Within r2SCAN+rVV10, the 180° (100) wall between ferroelectric domains of Pca21 orthorhombic Zr₀.₇₅Hf₀.₂₅O₂ (with the tetragonal pattern kept and the polar layers in register, cations ordered with one Hf in each 12-atom cell) (remark: not checked against measurements) is found to have a polarization change across the domain wall, O staying in its cation tetrahedron of 107.8 μC/cm2 and a lattice expansion perpendicular to the wall plane of 2 pm.

vapor-phase Mo(C₆H₆)(CO) splitting into neutral Mo(CO) and C₆H₆ fragments was studied in PBE0-D3(BJ)//ωB97X-D3(BJ) (remark: not checked against measurements), where its D_0 equals 2.55 eV.

The reaction ZrCp(NMe2)3 → C11H22N3Zr* + H* (by C-H scission; ZrCp(NMe2)3 = (cyclopentadienyl)tris(dimethylamido)zirconium) at a full inhibitor layer of aniline (bound by aniline → C6H6N* + ½ H2; 2.0 per nm²), less one molecule per cell, on clean W(110) (A = 1.48 nm², P = 10 Pa) was studied in transition-state theory on rev-vdW-DF2//r2SCAN+rVV10 (remark: not checked against measurements; assumes that the H is carried off; with estimated vibrations), where its log10 of the site-normalised net rate (s⁻¹) at 150 °C, parallel reactions not considered equals 4.2, its log10 of the site-normalised net rate (s⁻¹) at 250 °C, parallel reactions not considered equals 3.2 and its log10 of the site-normalised net rate (s⁻¹) at 350 °C, parallel reactions not considered equals 1.6.

The reaction Ru(chd)(CO)3 → C9H7O3Ru* + H* (by C-H scission, on the surface's metal atoms; Ru(chd)(CO)3 = tricarbonyl(1,3-cyclohexadiene)ruthenium) at a full inhibitor layer of acetylacetone (enol) (bound by Hacac → C5H7O2* + ½ H2; 3.4 per nm²), less one molecule per cell, on TiN(100) (clean surface) (A = 1.78 nm², P = 10 Pa) was studied in transition-state theory on rev-vdW-DF2//r2SCAN+rVV10 (remark: not checked against measurements; from a constrained structure, not a true saddle; its electronic state is in doubt; with estimated vibrations), where its Arrhenius activation energy of the reaction from the adsorbed state at 250 °C equals 2.13 eV and its lg(k/s⁻¹) for the reaction starting from the adsorbed state, 250 °C equals -8.2.

A full inhibitor layer of CF3COOH (bound by CF3COOH + OH* → C2O2F3* + H2O) on amorphous SiO₂ with 4.1 OH/nm² (1.45 nm² supercell, coverage of 3.4 molecules/nm²) was studied in r2SCAN+rVV10 (remark: one patch of a glass that a learned potential made; the slab has a lower form), where its slab highest occupied molecular orbital (HOMO) energy, E − E_vac equals -8.24 eV and its energy of the slab's lowest empty electronic level with the vacuum level at zero equals -3.26 eV.

Within r²SCAN, Sn solute atom at an Ru lattice site near the I2 SF on (0001) of ruthenium (No. 194) (remark: this method missed its lab check; the reference site may not be converged) is found to have a Δγ per 1% of sites (dilute random solution estimate) of -43.6 mJ/m².

the aqueous-phase attack of the HF₂⁻ ion that cleaves the Si–N bond of SiF₃-NH₂ (a cluster representing silicon nitride) (with 3 extra explicit water molecules and 1 M etchant, via an associative route) was studied in LC-ωPBE-D3(BJ)/SMD//B3LYP-D4 (remark: this method missed its lab check), where its complexation free energy at 25 °C (reactant complex minus separated reactants) equals 33.7 kJ mol⁻¹, its free energy of intermediate 1 (adduct) at 25 °C with respect to the separated reactants equals -16.8 kJ mol⁻¹, its Gibbs free energy of TS2 (2 H transfers) relative to the separated reactants at 25 °C equals -9.6 kJ mol⁻¹, its ΔG(IM2) relative to isolated reactants (adduct, T = 25 °C) equals -43.5 kJ mol⁻¹, its Gibbs free energy of TS3 (Si-O bond formation) relative to the separated reactants at 25 °C equals -31.1 kJ mol⁻¹ and its Gibbs free energy change for forming the third intermediate (adduct) from the isolated reactants at 25 °C equals -78.0 kJ mol⁻¹.

Within r²SCAN, the tetragonal (P42/nmc) phase of ZrO₂ with cation-site Ta on 12.5% of cation sites and anion-site N on 6.25% of anion sites (fully relaxed, single Zr₂₈Ta₄O₆₀N₄ SQS) (remark: not checked against measurements) is found to have a ⟨ε∞⟩ of 5.30.

a Si dangling bond (backed by two N and one O) near the interface of SiO2 on Si3N4 (0.7 Å into the a-Si₃N₄ from interface 2) was studied in TASK (remark: one site in one model; its depth differs with its charge; the same calculation in HSE06 missed its lab check), where its thermodynamic transition level ε(+1/0) relative to the valence band maximum of amorphous Si₃N₄ equals 1.44 eV.

Within LAK on r2SCAN geometries, an H on metal at an O vacancy holding two H (charge 0) in non-crystalline In–Ga–Zn oxide with [In]:[Ga]:[Zn] = 3:2:1 (remark: such values missed their lab check, which had only other elements; a learned potential made the glass) is found to have a ²H quadrupole coupling e²qQ/h (C_Q), average magnitude over 4 sites of 0.068 MHz, a minimum magnitude of the ²H quadrupolar coupling constant C_Q over 4 sites of 0.060 MHz, a largest ²H NMR quadrupolar coupling magnitude C_Q in a set of 4 sites of 0.081 MHz and a ²H NQCC (C_Q) magnitude scatter (1σ, N = 4 sites) of 0.010 MHz.

tetragonal (P42/nmc) Hf0.5Zr0.5O2 with Ni on 9.38% of the cation sites and compensating vacancies on 4.69% of the O sites (stress-free, one quasi-random Zr15Hf14Ni3O61 cell) was studied in LDA (remark: the same calculation in r2SCAN+rVV10 missed its lab check; the tetragonal cell is distorted, and is tetragonal only on average), where its ΔE relative to the polar Pca2_1 phase equals -30.4 meV per formula unit.

Within r²SCAN, Se on Ge's site in diamond-cubic Ge (Fd-3m) (neutral) (remark: rough, as its electronic state depends on the k-points) is found to have a nearest-neighbor Se–Ge distance of 2.60 Å and a Se–Ge distance (2nd to 4th nearest Ge atoms) of 2.62 Å.

Within ωB97M-V/SMD//B3LYP-D4, the intermediate in the aqueous cleavage of the Si-H bond of SiH2(GeH3)-H (a cluster model of SiGe) by HF2⁻ (3 further explicit waters, etchant at 1 mol/L, associative path; at this point: adduct) is found to have a Wiberg bond index (WBI) for the Si-H bond to the departing group of 0.92, an IAO charge on the central Si atom of 0.67 e, a leaving H atom charge (IAO) of -0.18 e and a WBI(Si–F, new bond) of 0.27.

the reaction of Al(C₂H₅)₃ with Si₂H₆ to form Al(C₂H₅)₂(SiH₃) and SiH₃CH₂CH₃ in the gas phase was studied in ωB97X-D3(BJ), where its reacting Al-C bond length in reactant 1 equals 1.96 Å, its Mayer bond index for the Al-C bond that reacts in the first reactant equals 1.03, its Hirshfeld charge q_Al in reactant 1 equals 0.57 e, its length of the reacting Si–Si bond in the second reactant equals 2.33 Å, its second-reactant Si–Si Mayer bond order for the bond that reacts equals 0.95 and its Hirshfeld atomic charge of Si at the reaction center in reactant 2 equals 0.2 e.

Within ωB97X-D3(BJ), the gas-phase oxidative addition Pt(CH3)2(cod) + SiH4 → PtH(SiH3)(CH3)2(cod) (cod: 1,5-cyclooctadiene) is found to have a Hirshfeld charge q_Pt in reactant 1 of 0.36 e, a length of the silicon–hydrogen bond that reacts in the second reactant of 1.48 Å, a Mayer's bond order for the reacting silicon-hydrogen bond in the second-listed reactant of 0.96 and a Hirshfeld charge of the silicon atom in the second reactant of 0.29 e.

Within PBE0-D3(BJ)//ωB97X-D3(BJ), the dipolar dissociation (DD) channel e⁻ + CoI(CO)₂ → I⁻ + [Co(CO)₂]⁺ + e⁻ (gas phase) (remark: not checked against measurements) is found to have a thermochemical reaction threshold ΔE(0 K) of 6.71 eV.

Within HSE, the F_O defect in a-In-Ga-Zn-O with a cation ratio of In:Ga:Zn = 1:2:1 (O site with Ga, In and Zn neighbors at 1.83, 2.06 and 2.19 Å in the pristine host, Fermi level at the CBM, relative to ½F₂ and ½O₂) (remark: a learned potential made the glass; not checked against measurements; one site in one model; may include the glass's own relaxation) is found to have a charged-state formation energy (q = +1) of -1.23 eV.

The reaction Ga(CH3)3(g) → Ga(CH3)2* + CH3* (dissociative adsorption; Ga(CH3)2 goes to the N atom and CH3 to the Ga atom) at two top atoms that surface each other across a trough (bare Ga and bare N) on clean (101̄0)-oriented GaN surface (1.32 nm² supercell) was studied in ωB97M-V//r2SCAN+rVV10 (remark: not checked against measurements), where its adsorption energy before reaction (negative if bound) equals -1.75 eV and its ΔE_rxn from the separated reactants to the product equals -2.06 eV.

Within PBEsol on HSE06 geometries, interstitial F in InGaZnO4 (P2/m) (Ga and Zn ordered in rows, charge +2, spin 3/2, about Cs symmetry, nucleus: O with 2 Ga at 1.84 to 2.09 Å and 1 Zn at 2.24 Å, 5.75 Å from the atom with the most spin, mean of 2 alike) is found to have a Fermi contact hyperfine coupling a_iso of ¹⁷O of -9.03 MHz, an anisotropic part b of the ¹⁷O hyperfine interaction (A∥ = a_iso + 2b) of -21.5 MHz, a nuclear quadrupole coupling constant of ¹⁷O of -4.81 MHz and a net unpaired spin inside the atomic Voronoi polyhedron of 0.430 electrons.

the reaction CH2CHCH2* + O* → CH2CHCH* + OH* on Rh(211) was studied in harmonic transition-state theory on RPBE//rev-vdW-DF2, where its base-10 logarithm of the per-site forward rate constant in s⁻¹ at 200 °C and unit coverages equals -8.0, its base-10 logarithm of the per-site forward rate constant in s⁻¹ at 300 °C and unit coverages equals -4.4, its base-10 logarithm of the per-site forward rate constant in s⁻¹ at 400 °C and unit coverages equals -2.0 and its log10 of the backward rate constant in site⁻¹ s⁻¹ at 300 °C and unit coverages equals -0.4.

A free-standing 1.79 nm thick (100) film of Cu (Fm-3m) (10 atomic layers, 300 K, current along [001]) was studied in PBEsol on rescaled r2SCAN geometries (remark: not checked against measurements), where its width-normalized ballistic conductance at ΔEF = -0.2 eV equals 23.4 G₀/nm, its width-normalized ballistic conductance at ΔEF = -0.1 eV equals 24.0 G₀/nm, its width-normalized ballistic conductance at ΔEF = +0.1 eV equals 25.5 G₀/nm and its width-normalized ballistic conductance at ΔEF = +0.2 eV equals 25.7 G₀/nm.

Within r²SCAN, the Σ21 (4-21)[11-2] symmetric tilt grain boundary in L12 Al3Sc is found to have a radius of the largest empty sphere, measured to the nearest atom center of 2.40 Å.

Within r²SCAN, an O atom (bonded to 2 In, 1 Ga and 1 Zn; to 1 In, 1 Ga and 1 Zn without the defect; 3.42 Å from the defect) at an O vacancy holding one H (charge -1; as H on metal; the missing O was bonded to 1 In, 2 Ga and 1 Zn; nearest metals Zn at 1.5 Å, Ga at 1.8 Å, Ga at 2.1 Å, Zn at 2.6 Å and In at 3.6 Å) in non-crystalline In–Ga–Zn oxide with [In]:[Ga]:[Zn] = 2:3:1 (remark: such values missed their lab check; a learned potential made the glass; metals trap two of the electrons, and in HSE06 such forms are almost never as stable as charge +1) is found to have a NQCC C_Q for ¹⁷O of 3.48 MHz and a quadrupole asymmetry parameter η of 0.35.

Within r2SCAN-D4//ωB97X-D3(BJ), the gas-phase reaction of Ta((CH₃)₃CN)(N(CH₃)₂)3 with CH₃OH to form the addition product Ta((CH₃)₃CNH)(N(CH₃)₂)3(CH₃O) (remark: not checked against measurements) is found to have a ΔH_rxn at 298 K of -113.6 kJ mol⁻¹.

The band of the Si-H stretch of SiH bonded to three Si (3 modes per cell) at the reacting site after the step AsH3(g) → AsH2* + H* (at two bonded surface atoms (bare Si and bare Si)) on otherwise hydrogen-terminated Si(110) surface (1.3 nm² surface cell) was studied in GGA-PBEsol (remark: not checked against measurements; the product may have lower forms), where its out-of-plane IR intensity per cell equals 16 km/mol.

Within ωB97M-V//PBE0-D3(BJ), gaseous CH2 is found to have a spin-state splitting EBS-singlet − E_triplet of 35.9 kJ mol⁻¹.

Within ωB97M-V//ωB97X-D3(BJ), gaseous CoHF2 (name: difluorohydridocobalt) (remark: not checked against measurements; not a one-electron transition, so may not be a spectrum's first strong band) is found to have a vertical photodetachment energy of the anion of 3.90 eV.

tetragonal (P42/nmc) HfO₂ co-doped with 6.25 at.% Lu and 6.25 at.% Ta (cation basis) (fully relaxed, single Hf₂₈Lu₂Ta₂O₆₄ SQS) was studied in r2SCAN+rVV10 (remark: the tetragonal cell is distorted, and is tetragonal only on average), where its crystal density equals 10.522 g/cm3 and its effective polar optical phonon frequency equals 199 cm-1.

Within PBE0-D3(BJ)/SMD//B3LYP-D4 with no outer waters, the aqueous conversion of [Sn(H3SiO4)(OH)3(H2O)2] (distorted octahedral, singlet, ligand bound by 1 O, protonated at O ×3) to [Sn(H3SiO4)(OH)3(H2O)] (trigonal bipyramidal, singlet, ligand bound by 1 O, protonated at O ×3) (balanced by liquid water; ligand, in any protonation state: silicate) (remark: not checked against measurements) is found to have a standard free energy change ΔG° at 25 °C of 5.5 kJ mol⁻¹.

the gas-phase ion-pair formation e⁻ + SnH2(thf) → SnH2⁻ + THF⁺ + e⁻ (thf: tetrahydrofuran) was studied in ωB97M-V//ωB97X-D3(BJ) (remark: not checked against measurements), where its thermochemical reaction threshold ΔE(0 K) equals 8.80 eV.

[Cr(H₂O)₆]³⁺(aq) + NH₂OH(aq) ⇌ [Cr(NH₂OH)(H₂O)₅]³⁺(aq) + H₂O (ligand, in any protonation state: hydroxylamine) was studied in PBE0-D3(BJ)/SMD//B3LYP-D4 with 12 explicit outer waters (remark: the same calculation in ωB97M-V/SMD missed its lab check; the method's mean absolute error on like measurements is 2.2 log units), where its common logarithm of the equilibrium binding constant at 25 °C equals 4.8.

Fe_i in amorphous SiO₂ (charge state q = +1, electron chemical potential at midgap, average over the cells' most stable sites) was studied in r²SCAN (remark: not checked against measurements; a learned potential made the glass), where its dissolution energy relative to bulk Fe equals 2.85 eV and its solution energy relative to a free Fe atom equals -1.77 eV.